OFR2 gives Pd₄CuAuSn₄ (space group C2/m) (remark: doubtful: it includes the strain energy of another functional's geometry) an energy of mixing from Pd2AuSn2 and Pd2CuSn2 in the P-3m1 structure of 3.419 meV/atom.